Crystal, System, Theory, Remark, Zn 2p3/2 CLS relative to the substrate component [eV]
"hydroxylated wurtzite ZnO(0001), with 5.6 bridging OH per nm²", "surface Zn atom (bonded to 3 O, and to O of the adsorbate; 1.3 Å below the adsorbate-free surface's top heavy atom) beside the adsorbed product of the step O-ZnEt* + H2O2 → O-Zn(OEt)* + H2O (earlier: ZnEt2 binds at O-H and loses Et as C2H6), coverage 0.92 per nm²", PBEsol ΔSCF on r2SCAN+rVV10 geometries, "its lab check passed, but had no case like this; the slab has an unscreened polarization field; the slab's own field lowers the top's lines by roughly 0.2 eV against the substrate's; the product may have lower forms", 0.15